First-principles data

Formula, Case, Functional, Remark, d_O-Ga [angstrom], Interatomic distance of the O-C bond (substrate to adsorbate) [angstrom]
pristine am-InGaZnO4 surface, "surface O atom (bonded to Ga, and to C of the adsorbate; level with the adsorbate-free surface's top heavy atom) beside intact adsorbed hexafluoroacetylacetone (enol), surface coverage 0.86 nm⁻²", r2SCAN+rVV10, "one small patch, and a learned potential made the glass; at best metastable, as a reacted form is lower; a bond of the surface opens", 1.84, 1.35